Simulation summary

Ru₂TiNiAl₄ (P4mm) by DFT (r2SCAN) → density 6.331 g/cm³, mean distance to the nearest neighbour 2.552 Å, lattice constant a 2.976 Å, lattice constant c 12.34 Å, mean distance from the Ti site to its 14 nearest neighbours 2.923 Å